Calculated properties

## GeNbTe [P4/nmm]
r2SCAN+rVV10 results
permittivity at 633 nm (ε1): 16
permittivity at 633 nm (ε2): 11

## LaNiCuSn2 [P4/nmm]
r²SCAN results
permittivity at 633 nm (ε1): -4.2
permittivity at 633 nm (ε2): 16

## MgRh6P4 [P-6m2]
r²SCAN results
permittivity at 633 nm (ε1): 5.7
permittivity at 633 nm (ε2): 19

## Sc3RuAg2 [P4/mmm]
r²SCAN results
permittivity at 633 nm (ε1): -1.0
permittivity at 633 nm (ε2): 15

## HfAuZn [P-6m2]
r²SCAN results
permittivity at 633 nm (ε1): -2.7
permittivity at 633 nm (ε2): 19

## Y5SbAs4 [I4/m]
r2SCAN+rVV10 results
permittivity at 633 nm (ε1): 8.2
permittivity at 633 nm (ε2): 11

## RbPtPb2 [Cmcm]
r²SCAN results
permittivity at 633 nm (ε1): 2.7
permittivity at 633 nm (ε2): 16

## YPd5Al7 [Imm2]
r²SCAN results
permittivity at 633 nm (ε1): -6.5
permittivity at 633 nm (ε2): 17

## Pt2CuAu [C2/m]
r²SCAN results
permittivity at 633 nm (ε1): -12
permittivity at 633 nm (ε2): 19

## Au2In3Ga [P-4m2]
r²SCAN results
permittivity at 633 nm (ε1): -10
permittivity at 633 nm (ε2): 33

## BaY2Rh9 [R-3m]
r²SCAN results
permittivity at 633 nm (ε1): -14
permittivity at 633 nm (ε2): 30

## Zr2PTe2 [R-3m]
r2SCAN+rVV10 results
permittivity at 633 nm (ε1): 12
permittivity at 633 nm (ε2): 11

## BaRh2In2 [I4/mmm]
r²SCAN results
permittivity at 633 nm (ε1): -5.9
permittivity at 633 nm (ε2): 14

## Mg2B [R3m]
r²SCAN results
permittivity at 633 nm (ε1): -26
permittivity at 633 nm (ε2): 22

## Rh6Zn5Si [Immm]
r²SCAN results
permittivity at 633 nm (ε1): 0.48
permittivity at 633 nm (ε2): 15

## RhPd3Si2 [Pmc21]
r²SCAN results
permittivity at 633 nm (ε1): 2.9
permittivity at 633 nm (ε2): 19

## TmFe4B [P6/mmm]
r²SCAN results
permittivity at 633 nm (ε1): -3.3
permittivity at 633 nm (ε2): 23

## MgPtIn5 [P4/mmm]
r²SCAN results
permittivity at 633 nm (ε1): -30
permittivity at 633 nm (ε2): 23

## BaCaLa2Se4 [P2/m]
r2SCAN+rVV10 results
permittivity at 633 nm (ε1): 1.3
permittivity at 633 nm (ε2): 2.1

## Sr3Pd2Sn4 [C2/m]
r²SCAN results
permittivity at 633 nm (ε1): 1.5
permittivity at 633 nm (ε2): 29

## Ca2MgZn4In3 [P-4m2]
r²SCAN results
permittivity at 633 nm (ε1): 0.46
permittivity at 633 nm (ε2): 21

## Ag5Ga [C2/m]
r²SCAN results
permittivity at 633 nm (ε1): -17
permittivity at 633 nm (ε2): 9.1

## MnCrN2 [P6_3/mmc]
r²SCAN results
permittivity at 633 nm (ε1): 6.3
permittivity at 633 nm (ε2): 15

## Sr2RuRh3Si4 [P-4m2]
r²SCAN results
permittivity at 633 nm (ε1): 1.9
permittivity at 633 nm (ε2): 15